Calculated properties

* amorphous SiO2 with 4.1 OH per nm², reaction O-H* + HfI4 → O-HfI3* + HI at a full inhibitor layer of trimethoxy(propyl)silane (bound by Si(nPr)(OMe)3 + H* → SiC5H13O2* + CH4O; 2.8 per nm²), less one molecule per cell,, 1.45 nm² cell, gas at 10 Pa: transition-state theory on r2SCAN+rVV10 (remark: not checked against measurements; one patch of a glass that a learned potential made; the slab has a lower form; with estimated vibrations) Arrhenius activation energy referenced to the adsorbed state at 250 °C 0.67 eV, log10 of the frequency factor for reaction of the adsorbed molecule in s⁻¹ at 250 °C 13.1, lg(k/s⁻¹) for the reaction starting from the adsorbed state, 250 °C 6.6, log10 of the rate constant of the reverse reaction in s⁻¹ at 250 °C 9.0, log10 of the reaction probability per surface collision at 250 °C 0.0
* OH- and NH-terminated β-Si3N4(0001) (6.0 OH/nm², 6.0 NH/nm²), reaction OH* + AcOH → OAc* + H2O (AcOH = acetic acid), 1.50 nm² surface unit cell, gas-phase pressure of 10 Pa: transition-state theory on r2SCAN+rVV10 (remark: this method missed its lab check on sticking probabilities; the slab has a lower form) Arrhenius activation energy referenced to the adsorbed state at 250 °C 1.70 eV, log10 of the frequency factor for reaction of the adsorbed molecule in s⁻¹ at 250 °C 11.5, lg(k/s⁻¹) for the reaction starting from the adsorbed state, 250 °C -4.9, log10 of the rate constant of the reverse reaction in s⁻¹ at 250 °C 0.4, log10 of the reaction probability per surface collision at 250 °C -14.6